Computed values

CO2 adsorbed on Si-terminated tetragonal WSi2(112) precovered with 9.6 CO per nm² (1.24 nm² cell) was studied in rev-vdW-DF2 (remark: the surface itself rearranges; the layer rearranges into a lower form than its reference; an adsorbed state may be short-lived; the layer has a lower arrangement that the search missed; the search may have missed a lower arrangement of the layer; may include a further rebuilding of the surface; the layer is metastable), where its maximum O-C bond length within the adsorbate equals 1.18 angstrom.